Simulation summary

According to PBEsol, tetragonal GeSi4Sn (I-4m2) (+3.6% [110]/[001] shear strain) (remark: without LO-TO splitting) has a highest optical phonon frequency at Γ of 463 cm^-1. At the vdW-DF3-opt2 level, rhombohedral MgSc2Se4 (R-3m) shows an E_form of -1.37 eV/atom.